{"formula": "individual Mg atom on the (10-10) surface of Ru", "xc": "transition-state theory on RPBE with PBEsol's prefactor", "remark": "the same calculation in r2SCAN+rVV10 missed its lab check on barriers; the program warned about an electronic state; the slab's magnetism may be an artefact; only a scale, as the barrier is under 3 kT", "rate per path of hopping in the easiest direction (250 °C) [s⁻¹]": 3.2e+11, "rate per path of hopping in the easiest direction (400 °C) [s⁻¹]": 5.8e+11}
{"formula": "Al4Sb3As", "sg": "P-43m", "case": "Mn on Al's site, an ordered alloy", "xc": "DD-RSH-CAM", "remark": "not converged with the cell's size; this method missed its lab check on levels", "emission width at 300 K (electron capture at charge 0) [eV]": 0.23}
{"formula": "bare W(110) surface", "case": "reaction ZnEt* → Zn* + Et* (further dissociation; following ZnEt2 → ZnEt* + Et*; the grafted Zn is bonded to three W of the surface), cell cross-section 1.13 nm² parallel to the surface", "xc": "transition-state theory on r2SCAN+rVV10", "remark": "not checked against measurements; the saddle may be that of another motion", "log10 of the rate constant of crossing the barrier in s⁻¹ (100 °C)": 8.7, "log10 of the rate constant of crossing the barrier in s⁻¹ (200 °C)": 9.3, "log10 of the rate constant of crossing the barrier in s⁻¹ (300 °C)": 9.8, "log10 of the rate constant of crossing the barrier in s⁻¹ (400 °C)": 10.1}
{"formula": "α-cristobalite SiO2(101) with 4.9 single silanols per nm²", "case": "band of the O-H stretch of hydrogen-bonded OH bonded to Si (the higher in wavenumber of 2 such; one mode per cell) at the reacting site after the step O-H* + Hf(OiPr)4 → O-Hf(OiPr)3* + iPrOH, 1.6 nm² cell", "xc": "DFT-PBEsol", "remark": "not checked against measurements; another conformer than in r2SCAN+rVV10; the product may have lower forms; rough, from few k-points", "infrared intensity (per cell, summed over both in-plane directions) [km/mol]": 940}
{"formula": "carbon (C)", "sg": "No. 227", "case": "nitrogen impurity on a carbon site at a pure-edge Lomer dislocation, Burgers vector 1/2⟨110⟩, line along ⟨110⟩, glide plane (001), core structure: 5/7 ring, one defect per 10.1 Å of line", "xc": "HSE06 on r2SCAN geometries", "remark": "not checked against measurements; the crystal between the cell's cores is strongly sheared", "most stable charge state (at the core, Fermi level at mid-gap) [e]": 0.00, "most stable charge state (in the bulk, Fermi level at mid-gap) [e]": 1, "transition level above the bulk valence band (+1/0, at the core) [eV]": 1.68, "transition level above the bulk valence band (0/-1, at the core) [eV]": 3.45, "transition level above the bulk valence band (+1/0, in the bulk) [eV]": 3.43, "transition level above the bulk valence band (0/-1, in the bulk) [eV]": 4.57}
{"formula": "monoclinic zirconia", "case": "zirconium-site germanium complexed with zirconium-site hafnium, charge +1, spin 1/2, about C1 symmetry, nucleus: O with 1 Ge at 1.89 Å and 2 Zr at 2.14 to 2.28 Å, 2.63 Å from the atom with the most spin", "xc": "hybrid DFT (HSE06)", "net p spin on the atom (in its PAW sphere) [electrons]": 0.031}
{"formula": "V_Ga near the HfO2/GaN(0001) interface", "case": "1.6 Å inside GaN from its N-polar (000-1) interface with HfO2 (interface 2), bonded to 4 N", "xc": "hybrid DFT (HSE06)", "remark": "one site in one model; the defect moves or rebonds away from this site; includes a wider rearrangement of the stack; not converged with the cell's size; this method missed its lab check", "effective correlation energy U (charge +3) [eV]": -0.37}
{"formula": "interstitial O in amorphous In-Zn oxide (In:Zn = 1:1)", "case": "at a site where it rests at charge 0 as a peroxide ion, with O bonded to Zn at 1.99 Å, In at 2.13 Å, Zn at 2.46 Å, and O bonded to Zn at 1.94 Å, In at 2.42 Å, Fermi level at the conduction band minimum, against ½O2", "xc": "DFT (r2SCAN)", "remark": "a learned potential made the glass; not checked against measurements, and a related check on crystals missed; a single hole may be bound too weakly; one site in one model; a lower form of another sort isn't counted", "formation energy (charge -1) [eV]": 0.23}
{"formula": "gaseous InMe2(Me-amd)", "case": "name: (N,N'-dimethylacetamidinato)dimethylindium", "xc": "binary-encounter-Bethe (BEB) theory on G0W0 levels//ωB97X-D3(BJ)", "remark": "not checked against measurements", "electron-impact ionization rate coefficient (Maxwellian electrons, kT = 2 eV) [m³/s]": 1e-15, "electron-impact ionization rate coefficient (Maxwellian electrons, kT = 3 eV) [m³/s]": 6.8e-15, "electron-impact ionization rate coefficient (Maxwellian electrons, kT = 5 eV) [m³/s]": 4e-14, "electron-impact ionization rate coefficient (Maxwellian electrons, kT = 10 eV) [m³/s]": 1.9e-13}
{"formula": "Sc/Sb co-substituted anatase TiO2 with 1 Sc and 1 Sb on the Ti sublattice per 16 f.u.", "case": "most stable of the arrangements considered, mechanically free, symmetry Pm", "xc": "DD-PBE0 on r2SCAN+rVV10 geometries", "remark": "not checked against measurements", "computed band gap [eV]": 3.7}
{"formula": "bare Ir(111)", "case": "surface Ir atom (bonded to 9 Ir, and to N of the adsorbate; 0.2 Å above the adsorbate-free surface's top heavy atom) beside reacted Co(CO)3(NO) (split into C2CoNO3 (on Ir) and CO (on Ir)), coverage 0.98 per nm²", "xc": "r2SCAN+rVV10", "remark": "other products may be lower", "shortest bond length Ir-Ir [Å]": 2.67, "longest bond length Ir-Ir [Å]": 2.84, "bond length Ir-N (to the adsorbate) [Å]": 1.99}
{"formula": "w-aluminum nitride", "case": "aluminum-site boron complexed with aluminum-site scandium, charge -1, spin 1/2, about C1 symmetry, nucleus: N with 4 Al at 1.88 to 1.93 Å, 3.54 Å from the atom with the most spin", "xc": "hybrid DFT (HSE06)", "net p spin on the atom (in its PAW sphere) [electrons]": 0.019}
{"formula": "hydroxylated anatase TiO2(001), with 4.7 terminal OH per nm²", "case": "C atom (in C8H20N2Ti; bonded to 2 H, N and C; one of 4 alike) of the adsorbed product of the step O-H* + O-Ti(NEt2)3* → (O)2Ti(NEt2)2* + HNEt2 (earlier: Ti(NEt2)4 binds at O-H and loses NEt2 as HNEt2), coverage 0.78 per nm²", "xc": "r2SCAN+rVV10", "remark": "the real surface's full reconstruction is left out; the product may have lower forms", "shortest bond length C-H [Å]": 1.09, "longest bond length C-H [Å]": 1.10, "bond length C-N [Å]": 1.46, "bond length C-C [Å]": 1.53, "height above the adsorbate-free surface's top heavy atom [Å]": 3.3}
{"formula": "hydroxylated monoclinic HfO2(-111), with 2.3 terminal OH and 2.3 bridging OH per nm²", "case": "surface O atom (bonded to 2 Hf, and to C of the adsorbate; 0.7 Å below the adsorbate-free surface's top heavy atom) beside intact adsorbed Co(CO)3(NO), coverage 0.76 per nm²", "xc": "r2SCAN ΔSCF on r2SCAN+rVV10 geometries", "remark": "its lab check passed, but had no case like this; a bond of the surface opens", "core-level O 1s binding energy (from the vacuum level of the adsorbate-free surface, calibrated to one measured line) [eV]": 536.77, "core-level O 1s binding-energy shift (relative to the substrate's own line) [eV]": 1.57, "initial-state part of the O 1s shift (relative to the substrate's own line) [eV]": 1.07, "final-state (screening) part of the O 1s shift (relative to the substrate's own line) [eV]": 0.50}
{"formula": "bromine loss from adsorbed TiBr4 (TiBr4* → TiBr3* + Br*) on the Si-terminated C54-TiSi2(111) slab carrying 8.8 preadsorbed CH3/nm²", "case": "1.36 nm² of surface per periodic cell", "xc": "optB88-vdW//rev-vdW-DF2", "remark": "the same calculation in rev-vdW-DF2 missed its lab check on clean surfaces' barriers; the surface itself rearranges; the layer rearranges into a higher form than its reference, and a lower one may exist; may include a further rebuilding of the surface", "activation barrier from the adsorbed reactant [eV]": 1.56, "energy of the transition state relative to the gas-phase reactant [eV]": 0.88}
{"formula": "interstitial-type Ga defect near the boundary of non-crystalline HfO2 on non-crystalline In3GaZn2O8", "case": "0.0 Å into the amorphous In3GaZn2O8 from interface 2, bonded to 4 O at charge +3, bonded to 1 Ga + 3 O at charge +1", "xc": "HISS", "remark": "one site in one model; includes a wider rearrangement of the stack; not converged with the cell's size; the same calculation in HSE06 missed its lab check", "effective correlation energy U (charge +2) [eV]": -1.90}
{"formula": "CH2CHCC on the (100) surface of rhodium", "xc": "rev-vdW-DF2", "shortest bond from adsorbate C to surface Rh [Å]": 2.00, "longest C-C bond length within the adsorbate [Å]": 1.46, "longest C-H bond length within the adsorbate [Å]": 1.11}
{"formula": "O diffusion along the Σ17 (530)[001] symmetric tilt grain boundary in bcc Mo", "xc": "DFT (r2SCAN)", "remark": "this method missed its lab check", "energy of the substitutional O above the most stable state of O there [eV]": 0.97, "energy of the interstitial O above the most stable state of O there [eV]": 0.00}
{"formula": "hexagonal gallium nitride", "case": "gallium-site beryllium, charge 0, spin 1/2, about C3v symmetry, nucleus: Ga with 4 N at 1.94 to 1.95 Å, 4.37 Å from the atom with the most spin, mean of 6 alike", "xc": "r2SCAN on HSE06 geometries", "quadrupole coupling eQVzz/h of ⁶⁹Ga [MHz]": 2.07, "net spin on the atom (in its Voronoi cell) [electrons]": 0.001}
{"formula": "reactant complex of the gas-phase protolysis Ti(N(CH3)2)2Cl2 + HCOOH → Ti(N(CH3)2)2(HCOO)Cl + HCl", "case": "singlet spin state", "xc": "r2SCAN-D4//ωB97X-D3(BJ)", "remark": "not checked against measurements", "enthalpy at 298 K relative to the separated reactants [kJ/mol]": -42.8}
{"formula": "SnS-type monolayer of Pb2SeTe (Pb and Se above, Pb and Te below)", "case": "polar input structure, geometry optimized", "xc": "r2SCAN+rVV10", "remark": "not checked against measurements", "effective charge of a metal atom over its polar displacement [e]": 4.7}
{"formula": "hafnium silicate (HfSiO4)", "sg": "No. 141", "case": "oxygen-site fluorine complexed with oxygen-site nitrogen, charge +1, spin 1/2, about Cs symmetry, nucleus: O with 1 Si at 1.63 Å and 2 Hf at 2.11 to 2.29 Å, 2.76 Å from the atom with the most spin, mean of 2 alike", "xc": "r2SCAN on HSE06 geometries", "remark": "the sign means little, as η is near 1", "quadrupole coupling eQVzz/h of ¹⁷O [MHz]": -2.57}
{"formula": "gaseous W(CO)5(NCMe)", "case": "name: (acetonitrile)pentacarbonyltungsten", "xc": "binary-encounter-Bethe (BEB) theory on G0W0 levels//ωB97X-D3(BJ)", "remark": "not checked against measurements", "electron-impact ionization rate coefficient (Maxwellian electrons, kT = 2 eV) [m³/s]": 1.9e-15, "electron-impact ionization rate coefficient (Maxwellian electrons, kT = 3 eV) [m³/s]": 9.5e-15, "electron-impact ionization rate coefficient (Maxwellian electrons, kT = 5 eV) [m³/s]": 4.5e-14, "electron-impact ionization rate coefficient (Maxwellian electrons, kT = 10 eV) [m³/s]": 2e-13}
{"formula": "amorphous InGaZnO_x (In/Ga/Zn molar ratio 3/1/2)", "case": "O atom (bonded to 1 In, 1 Ga and 1 Zn; to 1 In, 1 Ga and 2 Zn without the defect; 3.16 Å from the defect) at interstitial H (charge -1; as H on metal; nearest metals Ga at 1.7 Å, In at 1.9 Å, In at 2.3 Å, Zn at 3.2 Å and Ga at 3.5 Å)", "xc": "DFT (r2SCAN)", "remark": "such values missed their lab check; a learned potential made the glass; usually not the lowest form at this charge; the sign means little, as η is near 1", "quadrupole coupling C_Q of ¹⁷O [MHz]": 4.45, "field-gradient asymmetry η": 0.90}